* a-GaZnO (Ga:Zn = 2:1), O vacancy (charge +1; the missing O was bonded to 2 Ga and 1 Zn; nearest metals Ga at 1.5 Å, Zn at 2.3 Å, Ga at 2.4 Å, Ga at 3.0 Å and Ga at 3.1 Å): HSE06 on r2SCAN geometries (remark: not checked against measurements; a learned potential made the glass; this form is never the stable one in HSE06) standard deviation of the complete electron paramagnetic resonance line shape from hyperfine coupling to indium, gallium and hydrogen nuclei 129.5 mT, root-mean-square width of the entire electron spin resonance spectrum arising from indium, gallium and hydrogen hyperfine interactions (neglecting the nucleus that broadens it most) 3.3 mT, participation ratio P of the spin distribution (~170-atom cell, whole cell = 1) 0.026
* amorphous In-Ga-Zn oxide (In:Ga:Zn = 1:1:2), O vacancy holding one H (charge 0; as H on metal; the missing O was bonded to 2 Ga and 1 Zn; nearest metals In at 1.9 Å, Zn at 2.2 Å, Ga at 2.7 Å, In at 3.0 Å and Ga at 3.1 Å): HSE06 on r2SCAN geometries (remark: not checked against measurements; a learned potential made the glass; it may ionize in a larger cell; this form is never the stable one in HSE06) standard deviation of the complete electron paramagnetic resonance line shape from hyperfine coupling to indium, gallium and hydrogen nuclei 449.7 mT, root-mean-square width of the entire electron spin resonance spectrum arising from indium, gallium and hydrogen hyperfine interactions (neglecting the nucleus that broadens it most) 7.1 mT, participation ratio P of the spin distribution (~160-atom cell, whole cell = 1) 0.034